Calculated properties

compound; functional; remark; result
homogeneous gas-phase protolytic reaction between Ir(OH)3F3 and H2O producing Ir(OH)4F2 and HF; r²SCAN-D4//ωB97X-D3(BJ); "the same calculation in ωB97M-V missed its lab check on activation energies; strong spin-orbit coupling is left out"; enthalpy of activation at 298 K relative to the separated reactants on the quartet path 157.2 kJ/mol
metathesis reaction GeH4 + AlI3 → GeH3I + AlHI2 in the gas phase; ωB97M-V//ωB97X-D3(BJ); not checked against measurements; ΔH‡ (298 K, singlet path, vs. separated reactants) 85.7 kJ/mol
gas-phase protolysis Mo((CH3)3CN)2Cl2 + HCOOH → Mo((CH3)3CN)2(HCOO)Cl + HCl; r²SCAN-D4//ωB97X-D3(BJ); "the same calculation in ωB97M-V missed its lab check on activation energies; the saddle lies below the separated products; a lower saddle may exist"; ΔH‡ (298 K, singlet path, vs. separated reactants) 13.7 kJ/mol
homogeneous gas-phase protolytic reaction between MoO2Br2 and CH3CH2OH producing MoO2(CH3CH2O)Br and HBr; PW6B95-D3(BJ)//ωB97X-D3(BJ); the same calculation in ωB97M-V missed its lab check on activation energies; ΔH‡ (298 K, singlet path, vs. separated reactants) 31.0 kJ/mol